Computed values

Calculations on the ordered MgSe$_{0.25}$Te$_{0.75}$ (11-20) surface [R3m] (4.5 Å thick film) with r2SCAN meta-GGA yield an ionization potential of 6.32 eV. Calculations on the Pd$_4$CaGe$_2$ (001) surface [P4$_2$/mnm] (9.6 Å thick film) with HSE06 hybrid DFT yield a density of states within about 0.2 eV of the Fermi level of 0.511 states/eV per atom. Calculations on Au$_2$Pd$_2$V [I4/mmm] with DFT (PBEsol) yield a density of states within about 0.2 eV of the Fermi level of 0.862 states/eV per atom, a shear modulus (Hill average) of 55.70 GPa, a Young's modulus (Hill average) of 152.5 GPa, an elastic constant C11 of 317.5 GPa, an elastic constant C12 of 116.1 GPa and an elastic constant C13 of 156.3 GPa. Calculations on the Hg$_{\mathrm{Au}}$ defect (site 2 of 2) in AuSrAs [P-6m2] (1 in every 12 substituted) with DFT (PBEsol) yield a density of states within about 0.4 eV of the Fermi level of 0.182 states/eV per atom. With DFT (PBEsol), we obtain for ZnSrSi [P6$_3$/mmc] (remark: doubtful: the average over energy may be far from the value at the Fermi level itself, and can even change the other way) a density of states within about 0.4 eV of the Fermi level of 0.296 states/eV per atom. With PBEsol+SOC, we obtain for the (0001) face of NpBr$_3$ (neptunium tribromide) [P6$_3$/m] (8.7 Å thick film) an ionization potential of 4.56 eV. With EV93, we obtain for HfZnN$_2$ [I-42d] a mean electronic relative permittivity of 6.386, a long-wavelength refractive index (mean over directions) of 2.527 and a birefringence (extraordinary less ordinary index) of 0.059. With SG4, we obtain for the Cu$_{\mathrm{i}}^{0}$ defect in Ga$_3$CuIr$_4$La$_2$ [P-4m2] (30-atom cell, chemical potentials of the pure elements) (remark: doubtful: it includes the strain energy of another functional's geometry) a defect formation energy of 1.11 eV.